DFT results

orthorhombic GaZnIrFe2RuTi2 in I212121 was studied in r2SCAN meta-GGA (remark: doubtful: it includes the strain energy of another functional's geometry), where its E_mix (ref. Ti2RuFe2IrGa2 and Ti2RuFe2IrZn2, both P-4m2) equals 4.665 meV/atom.
Within DFT (PBEsol), a film, in (11-20) orientation, of Cu3NiCo (≈7 Å thick, Co → Pt substitution at the outermost Co sites) is found to have a magnetic moment of 0.29 μB per atom.
Within mBEEF, Sb substituting for Sn in Al2SnWO8 in Cm (1 in 4) (remark: doubtful: it includes the strain energy of another functional's geometry) is found to have a substitution energy E_sub of 0.94 eV.
Within OFR2, Ir substituting for Pt in Y5Pt2Ag in Fmmm (1 in 8) is found to have an average DOS within approximately ±0.4 eV of the Fermi level of 0.983 states/eV per atom.
The (110) face of tetragonal ordered LaSe0.8S0.2 in I4/mmm (6.0 Å slab) was studied in r2SCAN meta-GGA, where its nearest-neighbor distance averaged over all atoms equals 2.994 Å, its vertical distance between the film's topmost and bottommost nuclei equals 3.505 Å and its min. internuclear distance equals 2.887 Å.
The (11-20) surface of Ti3AsSe3 in P63/m (9.8 Å film) was studied in DFT-LDA (remark: doubtful: it includes the strain energy of another functional's geometry), where its surface energy γ equals 1.20 J m⁻².
Within HSE06 hybrid DFT, the (100) face of tetragonal Ga3NbTi4 in I4/mmm (4.4 Å slab) (remark: doubtful: it includes the strain energy of another functional's geometry) is found to have a surface energy γ of 1.79 J m⁻².
Within MS0, the (110) face of cubic RhRb3H6 in Fm-3m (12.2 Å slab) is found to have an IP of 3.75 eV.